Calculated properties

Calculations on the reaction O-Hf(C5H5)(NMe2)2* + NH3 → O-Hf(C5H5)(NH2)(NMe2)* + HNMe2 (co-reactant's ligand exchange; following O-H* + HfCp(NMe2)3 → O-Hf(C5H5)(NMe2)2* + HNMe2; the grafted Hf is bonded to one O of the surface) on α-cristobalite SiO2(101) surface with a single-silanol density of 4.9 nm⁻² (1.63 nm² simulation cell) with r2SCAN+rVV10 (remark: this method missed its lab check on barriers; a higher saddle may lie on the way; a lower path may exist; other bonds change too) yield a reverse barrier (from the adsorbed products) of 0.79 eV.
Calculations on an S atom (in SH; bonded to H, and to Si of the surface) of reacted H2S (split into SH (on Si) and H (on Si)) on bare NiSi(010), in the setting Pnma, whose b is the shortest axis (coverage 0.89 per nm²) with PBEsol ΔSCF on r2SCAN+rVV10 geometries (remark: not checked against measurements; the thin slab distorts; the surface is metastable, as it has a lower form; other products may be lower) yield a core-level S 2p3/2 binding-energy shift (relative to S bonded to 2 H in gaseous H2S, after adding the adsorbate-free surface's work function) of -3.37 eV.
Calculations on the hydrolytic scission of the Si–O linkage of Si(NHSiH3)(OSiH3)(OH)-OSiH3, a molecular model of silicon oxynitride, facilitated by H3PO4 in aqueous medium (3 extra explicit H2O, [etchant] = 1 M, associative pathway) with ωB97M-V/SMD//B3LYP-D4 (remark: this method missed its lab check; the change with temperature is unreliable) yield a Gibbs energy barrier at 80 °C (largest rise from the reactants or any minimum reached first) of 91.6 kJ/mol, a log10 of the Eyring rate per bond in s⁻¹ (80 °C, 1 mol/L of etchant) of -0.7, a Gibbs energy barrier at 160 °C (largest rise from the reactants or any minimum reached first) of 109.9 kJ/mol and a log10 of the Eyring rate per bond in s⁻¹ (160 °C, 1 mol/L of etchant) of -0.3.
With r2SCAN+rVV10, we obtain for polar orthorhombic (Pca21) ZrO2 with Sr on 6.25% of the cation sites and compensating vacancies on 3.12% of the O sites (stress-free, one quasi-random Zr30Sr2O62 cell, uniform polarization reversal with oxygen crossing the cation planes, through Pbcm) a mean travel of the anions relative to the cations of 0.691 Å and an effective charge of an anion over its travel of -2.00 e.
Calculations on the surface step Nb(CH3)(ads) → Nb(ads) + CH3(ads) on NbSi2(10-12) with Si termination with harmonic transition-state theory on rev-vdW-DF2 (remark: this method missed its lab check on barriers; the saddle has no imaginary mode on a rigid slab; an earlier saddle may be higher; the saddle is mainly another motion than the bond's breaking) yield a log10 of the forward rate constant in s⁻¹ (200 °C) of 5.2, a log10 of the forward rate constant in s⁻¹ (300 °C) of 6.3 and a log10 of the forward rate constant in s⁻¹ (400 °C) of 7.1.
Calculations on an O atom (bonded to 1 In, 2 Ga and 1 Zn; to 1 In and 2 Ga without the defect; 3.12 Å from the defect) at interstitial H (charge +1; as a hydroxyl; nearest metals Zn at 2.6 Å, In at 2.7 Å, In at 2.8 Å, Ga at 3.2 Å and Ga at 3.2 Å) in underdense amorphous InGaZnO4 of density 5.53 g/cm³ with r²SCAN (remark: not checked against measurements; a learned potential made the glass; includes a lasting rearrangement of the glass; without the cell's charged background, about 0.2 eV higher per unit of positive charge; with the core hole its sign may differ) yield an initial-state O 1s binding-energy shift (relative to its element's mean in the defect-free film) of 0.62 eV and an initial-state O 1s binding-energy shift (relative to the same atom without the defect) of 0.60 eV.
Calculations on the aqueous conversion of C4H3O4⁻ (singlet, protonated at carboxyl O) to C4H3O4⁻ (singlet, closed by a hydrogen bond from an acidic OH to another of its oxygens, protonated at carboxyl O) (ligand, in any protonation state: maleate) with ωB97M-V/SMD//B3LYP-D4 with 12 explicit outer waters and a learned potential's vibrations (remark: not checked against measurements; unsure by about 10 kJ/mol) yield a standard Gibbs energy change at 25 °C of 0.0 kJ/mol.
With transition-state theory on optB88-vdW//r2SCAN+rVV10, we obtain for the reaction [C4H9O3P]H* + MoCl5 → [C4H9O3P]MoCl4* + HCl at a full inhibitor layer of butylphosphonic acid (bound by BuPO3H2 → PC4H10O3* + ½ H2; 5.9 per nm²) on clean molybdenum (110) surface (lateral cell area 1.54 nm², under 10 Pa of gas) (remark: not checked against measurements; each molecule is taken to wait as the bound ion; from a constrained structure, not a true saddle; the adsorbed precursor is ionized, so this holds only at about one per cell; the final products' energy is unknown; with estimated vibrations) a log10 of the net rate per site in s⁻¹, ignoring competing reactions (250 °C) of -35.5, a log10 of the net rate per site in s⁻¹, ignoring competing reactions (400 °C) of -27.2 and a log10 of the net rate per site in s⁻¹, ignoring competing reactions (550 °C) of -22.4.
With LDA, we obtain for layered hexagonal AlN co-doped with 4.17 cat% Be and 4.17 cat% Hf, held flat (stress-free, Al44Be2Hf2N48 SQS supercell, one configuration) (remark: not checked against measurements) a lattice constant a of 3.281 Å and a lattice constant c of 4.141 Å.
Calculations on an F atom (in FS; bonded to S) of reacted SF6 (split into FS (on W) and 5 × F (on W)) on adsorbate-free W(110) (coverage 0.88 × 10¹⁴ cm⁻²) with r2SCAN on r2SCAN+rVV10 geometries (remark: other products may be lower) yield a Bader charge of F (ground state) of -0.60 e, a Bader charge of F (with the core hole, counting its charge) of 0.00 e and an adsorbate's gain of Bader electrons with the core hole (which overstates the charge transfer) of 0.84.
With B3LYP-D4/C-PCM, we obtain for the first transition state in the aqueous cleavage of the Si-O bond of Si(OH)2F-OSi(OH)3 (a cluster model of SiO2) by water (helped by acetic acid) (3 further explicit waters, etchant at 1 mol/L, associative path; at this point: Si-O forms) a Si-O distance (bond to the leaving group) of 1.614 Å, a magnitude of the imaginary frequency of 156 cm-1, a Si-O distance (forming bond) of 2.319 Å and an angle between the forming bond and the bond to the leaving group of 85 degrees.
Calculations on an N dangling bond (backed by three Ga) with added H near the interface of SiO2 on GaN(1-100) (0.9 Å into the GaN from interface 2) with HISS (remark: one site in one model; a lower structure may be missing; not checked against measurements) yield a binding energy (positive if bound) relative to a free H atom (charge 0 before and after) of 4.99 eV, a binding energy (positive if bound) relative to a free H atom (Fermi level at the VBM of GaN) of 4.99 eV, a binding energy (positive if bound) relative to a free H atom (Fermi level at mid-gap of GaN) of 4.93 eV and a binding energy (positive if bound) relative to a free H atom (Fermi level at the CBM of GaN) of 2.90 eV.